{"compound": "monoclinic Ba₈RhPtAu₂ intermetallic", "space_group": "P2/m, no. 10", "system": "(001) slab, terminated by 2 Au over 2 Ba", "method": "r2SCAN", "WF [eV]": 3.31}
{"compound": "tetragonal thulium palladium silicide TmPd₂Si₂(101) surface", "space_group": "I4/mmm, no. 139", "system": "terminated by Pd over Si", "method": "r2SCAN", "WF [eV]": 4.88}
{"compound": "MgCu2-type YFe₂(110) surface", "system": "terminated by YFe over Fe", "method": "r2SCAN", "WF [eV]": 3.12}
{"compound": "monoclinic Ru₄Al₁₃ intermetallic", "space_group": "C2/m, no. 12", "system": "(001) slab, terminated by Al over Al and 2 Ru", "method": "r2SCAN", "WF [eV]": 4.41}
{"compound": "cubic ZrW₂ intermetallic", "space_group": "Fd3̄m, no. 227", "system": "(110) slab, terminated by ZrW over W", "method": "r2SCAN", "WF [eV]": 3.95}
{"compound": "Ru2Si", "space_group": "C2/m", "system": "(100) surface, ending in Ru over Si", "method": "r2SCAN", "WF [eV]": 4.68}
{"compound": "C15 LaPt2", "space_group": "Fd-3m", "system": "(111) surface, ending in half a plane of La over 3 Pt", "method": "r2SCAN", "WF [eV]": 2.49}
{"compound": "tetragonal magnesium cobalt rhodium boride Mg₂CoRh₅B₂(210) surface", "space_group": "P4/mbm, no. 127", "system": "terminated by Mg over CoRh₂ (out of CoRh₃) and Mg", "method": "r2SCAN", "WF [eV]": 4.23}
{"compound": "cubic zirconium cobalt boride Zr₂Co₆B(100) surface", "space_group": "Fm3̄m, no. 225", "system": "terminated by Co over 2 Zr", "method": "r2SCAN", "WF [eV]": 4.15}
{"compound": "monoclinic AuNb₄P₂S₂₀(100) surface", "space_group": "C2/c, no. 15", "system": "terminated by 3 S over S", "method": "r²SCAN+rVV10", "WF [eV]": 5.21}
{"compound": "Mg15Si", "space_group": "P-6m2", "system": "(10-11) surface, ending in 4 Mg over 4 Mg and Mg3Si", "method": "r2SCAN", "WF [eV]": 3.82}
{"compound": "hexagonal yttrium antimonide Y₅Sb₃(0001) surface", "space_group": "P6₃/mcm, no. 193", "system": "terminated by half a plane of Y over Y₃Sb₃", "method": "r²SCAN+rVV10", "WF [eV]": 2.76}
{"compound": "tetragonal CoPd₂Pt₂ intermetallic", "space_group": "I4/mmm, no. 139", "system": "(101) slab, terminated by Co over Pd", "method": "r2SCAN", "WF [eV]": 4.62}
{"compound": "spinel Co₃S₄(100) surface", "system": "terminated by half a plane of Co over 2 S", "method": "r2SCAN", "WF [eV]": 5.38}
{"compound": "cubic TaV₄W intermetallic", "space_group": "F4̄3m, no. 216", "system": "(111) slab, terminated by 3 V over Ta", "method": "r2SCAN", "WF [eV]": 4.66}
{"compound": "CaMn4Al8", "space_group": "I4/mmm", "system": "(100) surface, ending in Al over Al and 4 Mn", "method": "r2SCAN", "WF [eV]": 4.42}